C4H8N2O2Se in P-1 (at 4.5 GPa) was studied in HISS, where its calculated E_gap equals 3.33 eV.
InMn4NiSe8 in No. 216 was studied in PBEsol+SOC, where its calculated E_gap equals 0.00 eV.
Within HSEsol, LaAgAuGa2 in No. 129 (in the LaRhAuGa2 lattice) is found to have a calculated E_gap of 0.00 eV.
Within evGW0@r2SCAN, LiCdPS4 in No. 82 is found to have a calculated E_gap of 4.87 eV.
FeBr3 in R-3 was studied in HSE06 hybrid DFT, where its calculated E_gap equals 2.44 eV.
HfTaAg in No. 129 was studied in DFT (PBEsol), where its calculated E_gap equals 0.00 eV.
C8H6N2O2S4 in P-1 (at 1.5 GPa) was studied in HSEsol, where its calculated E_gap equals 1.69 eV.
CuAu-ordered In0.5Ga0.5P (under biaxial strain of -2.4% in the (001) plane) was studied in PBEsol+D3(BJ), where its calculated E_gap equals 1.05 eV. In experiments on unstrained In0.5Ga0.5P (alloy, F-43m), the band gap is 1.9 eV (298 K, direct, random alloy (disordered Ga/In)).
Within HSE06 hybrid DFT, HfV3C3Si in R3m (on the lattice of HfTa3C3Si) is found to have a calculated E_gap of 0.00 eV.
Within HSE06 hybrid DFT, ordered Mg0.5Cd0.5Te in No. 38 is found to have a calculated E_gap of 2.18 eV.
Within LAK, Cd5HgS3Te3 in No. 8 (under biaxial strain of +0.8% in the (001) plane) is found to have a calculated E_gap of 0.85 eV.
Within HSE06+D3, InSeBr in No. 156 is found to have a calculated E_gap of 2.63 eV.
Cu2CdSiTe4 in Aem2 was studied in PBEsol+D3(BJ), where its calculated E_gap equals 0.28 eV.
ordered In0.5Al0.5P in No. 115 (+2% strain applied along the [001] axis) was studied in HSE06@PBE, where its calculated E_gap equals 2.18 eV. As measured, In0.5Al0.5P (alloy, F-43m) has a smallest direct gap of 2.61 eV (film, 6e+17 carriers per cm³, p-type cladding layer in laser structure, photoreflectance).
C12H4F4Cl2O2 in No. 2 (at a pressure of 4 GPa) was studied in HSE06+D3(BJ), where its calculated E_gap equals 1.88 eV.
zinc-blende GaN (-2.4% strain applied along the [110] axis) was studied in HSE06@PBE, where its calculated E_gap equals 2.98 eV. In experiments on unstrained GaN (β, F-43m), the band gap is 3.23 eV (300 K, direct).
Within r2SCAN+D3(BJ), Sn2PtS6 in No. 12 ((001) biaxial strain, ε∥ = -1.5%, ε⊥ = 0) is found to have a calculated E_gap of 1.53 eV.
C3F3BrN2S3 in No. 11 (in the C3H3BrN2S3 lattice) was studied in HSE06+D3(BJ), where its calculated E_gap equals 2.26 eV.
Within r2SCAN meta-GGA, InSnBi in No. 70 is found to have a calculated E_gap of 0.00 eV.
Cs3TeO3F3 in No. 146 was studied in r2SCAN+D3(BJ), where its calculated E_gap equals 3.58 eV.
Within HSE06+D3(BJ), HfZrTiTe6 in Cm (+1% uniaxial strain along [010]) is found to have a calculated E_gap of 0.00 eV.
Within LAK, Al4BP5 in No. 119 is found to have a calculated E_gap of 1.70 eV.
MoPt2S6 in No. 12 (in the MoPt2Se6 lattice) was studied in rev-vdW-DF2, where its calculated E_gap equals 0.00 eV.
MgPb4SSe4 in No. 87 (under biaxial strain of +0.5% in the (001) plane) was studied in HSE06 hybrid DFT, where its calculated E_gap equals 1.36 eV.
Within rMS-RPBEl, CoNi3GeSi3 in R3 is found to have a calculated E_gap of 0.00 eV.
Within HSE06 hybrid DFT, Mg2Cd4Se2S3Te in No. 8 (+1.8% [100]/[010] shear strain) is found to have a calculated E_gap of 1.82 eV.
Cd3ZnS3Se in Amm2 was studied in r2SCANh, where its calculated E_gap equals 1.91 eV.
Within LAK, Al3N2As in No. 119 (remark: doubtful: the gap is so narrow that the bands may be crossed or inverted) is found to have a calculated E_gap of 0.10 eV.
UIrAl in P-62m was studied in optPBE-vdW, where its calculated E_gap equals 0.00 eV.
SrTiO3 in No. 38 (in the BaTiO3 lattice) was studied in WC, where its calculated E_gap equals 2.22 eV. Experiment gives unstrained SrTiO3 (Pm-3m) a band gap of 3.2 eV (298 K).
Within HSE06 hybrid DFT, MgHg2SSe2 in No. 156 is found to have a calculated E_gap of 0.00 eV.
Y2Ag2MgGa2 in No. 1 (P1 site ordering) was studied in HSE03+SOC, where its calculated E_gap equals 0.00 eV.